DFT results

Formula  Case  Method  Remark  E_seg relative to a substitutional site in bulk Cu (negative if bound) [eV]
Ag at the Σ11 (332)[1-10] symmetric tilt grain boundary in fcc Cu  substituting on the most open Cu site, one solute atom per 1.20 nm²  r²SCAN  this method missed its lab check  -0.47